Simulation summary

## Ba3HfTi2O9 [P-3m1]
DFT-r2SCAN results
theoretical density: 6.90 g cm⁻³
energy relative to the most stable decomposition products: 8 meV/atom
cohesive energy: 6.64 eV per atom

## MgSc2B6 [Cmmm]
DFT-r2SCAN results
theoretical density: 3.35 g cm⁻³
energy relative to the most stable decomposition products: 1 meV/atom
cohesive energy: 5.88 eV per atom
total density of states (TDOS) at EF: 0.17 per eV per atom

## MoInScO6 [Pbcn]
DFT-r2SCAN results
theoretical density: 5.51 g cm⁻³
cohesive energy: 5.70 eV per atom

## Cd2Mn [Immm]
DFT-r2SCAN results
theoretical density: 8.06 g cm⁻³
energy relative to the most stable decomposition products: 88 meV/atom
cohesive energy: 1.70 eV per atom
total density of states (TDOS) at EF: 0.39 per eV per atom

## LiHf4Te8 [C2/m]
r2SCAN+rVV10 results
theoretical density: 7.66 g cm⁻³
energy relative to the most stable decomposition products: -2 meV/atom
cohesive energy: 4.73 eV per atom
total density of states (TDOS) at EF: 0.32 per eV per atom

## V2TiC3 [P-3m1]
DFT-PBEsol results
theoretical density: 5.66 g cm⁻³
energy relative to the most stable decomposition products: 38 meV/atom
total density of states (TDOS) at EF: 0.44 per eV per atom

## Cd2AsBr [Pmc2_1]
r2SCAN+rVV10 results
theoretical density: 5.33 g cm⁻³
energy relative to the most stable decomposition products: 30 meV/atom
cohesive energy: 2.26 eV per atom

## Sn3Ti8Sr4BaO24 [Pmm2]
SCAN results
theoretical density: 5.11 g cm⁻³

## Pb2GaIn [P2/c]
DFT-r2SCAN results
theoretical density: 9.15 g cm⁻³
cohesive energy: 2.68 eV per atom
total density of states (TDOS) at EF: 0.446 per eV per atom

## Ca2Zr7O16 [P1]
DFT-r2SCAN results
theoretical density: 5.28 g cm⁻³
cohesive energy: 7.23 eV per atom

## CuAu-ordered Ga2AsP
DFT-r2SCAN results
theoretical density: 4.75 g cm⁻³
energy relative to the most stable decomposition products: 8 meV/atom
cohesive energy: 3.47 eV per atom

## Au4Ag4V [I4/mmm]
DFT-r2SCAN results
theoretical density: 13.58 g cm⁻³
cohesive energy: 3.35 eV per atom
total density of states (TDOS) at EF: 0.489 per eV per atom

## InKTe2 [P3m1]
r2SCAN+rVV10 results
theoretical density: 4.40 g cm⁻³
cohesive energy: 2.77 eV per atom
total density of states (TDOS) at EF: 0.18 per eV per atom

## Li2GeSe3 [Amm2]
r2SCAN+rVV10 results
theoretical density: 4.14 g cm⁻³
energy relative to the most stable decomposition products: -7 meV/atom
cohesive energy: 3.46 eV per atom

## yttrium hexaboride [Pm-3m]
DFT-r2SCAN results
theoretical density: 3.73 g cm⁻³
energy relative to the most stable decomposition products: 13 meV/atom
cohesive energy: 6.36 eV per atom
total density of states (TDOS) at EF: 0.11 per eV per atom
lab value: density = 3.72 g/cm³ (cubic)

## CaAlO4B [C2/c]
DFT-r2SCAN results
theoretical density: 2.60 g cm⁻³
energy relative to the most stable decomposition products: 11 meV/atom
cohesive energy: 6.46 eV per atom

## Bi2PdRb2 [Cmcm]
r2SCAN+rVV10 results
theoretical density: 6.37 g cm⁻³
energy relative to the most stable decomposition products: -36 meV/atom
cohesive energy: 2.70 eV per atom

## CoMn3B4 [Imm2]
DFT-r2SCAN results
theoretical density: 6.69 g cm⁻³
energy relative to the most stable decomposition products: 37 meV/atom
cohesive energy: 5.28 eV per atom
total density of states (TDOS) at EF: 0.32 per eV per atom

## mercury(II) metavanadate [Pbcn]
r2SCAN+D4 results
theoretical density: 6.51 g cm⁻³
energy relative to the most stable decomposition products: 26 meV/atom

## PdSc2Si3 [Fmmm]
DFT-r2SCAN results
theoretical density: 4.51 g cm⁻³
energy relative to the most stable decomposition products: 40 meV/atom
cohesive energy: 5.16 eV per atom
total density of states (TDOS) at EF: 0.45 per eV per atom

## AuTlS [C2/m]
DFT-r2SCAN results
theoretical density: 8.62 g cm⁻³
energy relative to the most stable decomposition products: 25 meV/atom
cohesive energy: 3.14 eV per atom

## spinel cadmium aluminate
DFT-r2SCAN results
theoretical density: 5.21 g cm⁻³
energy relative to the most stable decomposition products: 28 meV/atom
cohesive energy: 5.50 eV per atom

## Sn5GeSi2 [I-4]
DFT-r2SCAN results
theoretical density: 5.09 g cm⁻³
energy relative to the most stable decomposition products: 98 meV/atom
cohesive energy: 3.59 eV per atom

## ScYSe2 [R-3m]
DFT-r2SCAN results
theoretical density: 5.48 g cm⁻³
cohesive energy: 5.20 eV per atom
total density of states (TDOS) at EF: 0.553 per eV per atom